crystal & space group & system & functional & remark & energy of substitution [eV] \\
\hline
CaGaAlS$_4$ & C2/c, no. 15 & point defect Co$_\text{Ga}$, 1-in-6 replacement & r2SCAN+rVV10 & doubtful: it includes the strain energy of another functional's geometry & 1.8 \\
ZrNbV$_4$ & F-43m, no. 216 & point defect Mo$_\text{V}$, 1-in-16 replacement & vdW-DF-C09 & doubtful: it includes the strain energy of another functional's geometry & -0.4 \\
MnGaGe & P4/nmm, no. 129 & point defect Ti$_\text{Ga}$, 1-in-8 replacement & r²SCAN & doubtful & -0.4 \\
La$_2$Ir$_4$GeAs$_3$ & P-4m2, no. 115 & point defect Ga$_\text{Ge}$, 1-in-4 replacement & vdW-DF-C09 & doubtful: it includes the strain energy of another functional's geometry & 0.1 \\
BaLaO & P4/nmm, no. 129 & point defect S$_\text{O}$, 1-in-8 replacement & SevenNet-0 (machine-learned potential) & doubtful: it relaxed to a cell whose proportions differ from the given one's by over 8% & 4.1 \\
TiS2 & I41/amd & Sc substituting for Ti, 1 in 8 & LDA+SOC & - & -0.2 \\
fluorite-type UN$_2$ & - & point defect O$_\text{N}$, 1-in-32 replacement & HSE & doubtful: it includes the strain energy of another functional's geometry & -3.0 \\
ZrTi$_2$InB & P2/m, no. 10 & point defect Hf$_\text{Zr}$, 1-in-6 replacement & DFT-LDA & doubtful: it includes the strain energy of another functional's geometry & 0.0 \\
MgCd$_2$S$_3$ & Immm, no. 71 & point defect P$_\text{S}$ (site 2 of 2), 1-in-15 replacement & PET-OMat-S (machine-learned potential) & - & 2.2 \\
Pt$_2$Al$_3$ & P-3m1, no. 164 & point defect Zn$_\text{Pt}$, 1-in-18 replacement & GGA-PBEsol & - & 2.4 \\
ordered BaIn$_{0.5}$Ga$_{1.5}$Ge$_2$ & P-4m2, no. 115 & point defect Cd$_\text{In}$, 1-in-4 replacement & HSE & doubtful: it includes the strain energy of another functional's geometry & -0.2 \\
Mg$_3$HfZr$_{12}$ & P4/mmm, no. 123 & point defect Ca$_\text{Mg}$ (site 1 of 2), 1-in-6 replacement & r²SCAN & - & 1.7 \\
ordered In$_{1.5}$Ga$_{0.5}$O$_3$ & R-3, no. 148 & point defect Zn$_\text{Ga}$ (site 2 of 2), 1-in-4 replacement & vdW-DF2 & - & 2.5 \\
TaNb$_2$Ru$_5$ & Pbam, no. 55 & point defect W$_\text{Ta}$, 1-in-4 replacement & r²SCAN & - & 1.0 \\
Ta$_3$W$_3$B$_4$ & Cm, no. 8 & point defect Cl$_\text{B}$ (site 1 of 3), 1-in-12 replacement & HSE & - & 6.2 \\
trirutile ZnTa$_2$O$_6$ & - & point defect Ge$_\text{O}$ (site 1 of 2), 1-in-24 replacement & HSE & - & 8.6 \\
zinc-blende MgSe & F-43m, no. 216 & point defect Cd$_\text{Mg}$, 1-in-27 replacement & GGA-PBEsol & - & 1.3 \\
PbSe$_2$ & I4/mcm, no. 140 & point defect P$_\text{Se}$, 1-in-16 replacement & r²SCAN & doubtful & 1.0 \\
AlB$_2$P$_3$ & Pmm2, no. 25 & point defect Ge$_\text{Al}$, 1-in-8 replacement & PET-MAD-S 1.6 (machine-learned potential) & - & 0.4 \\
LaPdGa & P-6m2, no. 187 & point defect Al$_\text{Ga}$, 1-in-12 replacement & HSE & - & 0.3 \\
Ru2NiCu & P4/mmm & Li substituting for Cu, 1 in 9 & WC & doubtful: it includes the strain energy of another functional's geometry & -0.1 \\
CdHg5Te6 & P1 & Au substituting for Hg (site 3 of 5), 1 in 10 & HSE & doubtful: it includes the strain energy of another functional's geometry & 0.9 \\
Pb$_2$HfSnO$_6$ & R3, no. 146 & point defect Ga$_\text{Pb}$ (site 1 of 2), 1-in-6 replacement & r²SCAN & - & 1.2 \\
ordered K$_2$Mg$_{0.5}$Cd$_{0.5}$Sn & P-6m2, no. 187 & point defect Ba$_\text{K}$ (next to 4 K, 3 Mg and 4 Sn), 1-in-16 replacement & r2SCAN+SOC & doubtful: it includes the strain energy of another functional's geometry & -0.5 \\
ordered Hf$_{0.5}$Ti$_{0.5}$SSe & P2/m, no. 10 & point defect Al$_\text{Ti}$, 1-in-4 replacement & MACE-MPA-0 (machine-learned potential) & doubtful: it includes the strain energy of another functional's geometry & 1.8 \\
WFeCo$_2$ & P4/mmm, no. 123 & point defect Zn$_\text{Fe}$, 1-in-8 replacement & GGA-PBEsol & - & 0.7 \\
Ag$_3$Cu$_2$ & P4/mmm, no. 123 & point defect Zn$_\text{Ag}$ (next to 12 Ag), 1-in-24 replacement & GGA-PBEsol & doubtful & -0.2 \\
Cu2GeS3 & Imm2 & Pb substituting for Ge, 1 in 5 & HSE & doubtful: it includes the strain energy of another functional's geometry & 1.1 \\
Ag3SbS2Se2 & C2 & Br substituting for S, 1 in 8 & GGA-PBEsol & - & -0.4 \\
ZrSbSe & C2/m, no. 12 & point defect Mo$_\text{Sb}$, 1-in-10 replacement & r²SCAN & - & 3.2 \\
ilmenite-type ZnGeO$_3$ & R-3, no. 148 & point defect Pb$_\text{Zn}$, 1-in-8 replacement & HSE & doubtful: it includes the strain energy of another functional's geometry & 3.1 \\
La$_2$Sn$_2$O$_7$ pyrochlore & - & point defect Cu$_\text{Sn}$, 1-in-8 replacement & vdW-DF-C09 & doubtful: it includes the strain energy of another functional's geometry & 5.6 \\